Crystal  Space group  Method  Volumetric mass density [g/cm3]  Atomization energy per atom [eV/atom]
La3ScO6  Ia-3  r2SCAN  5.57  6.92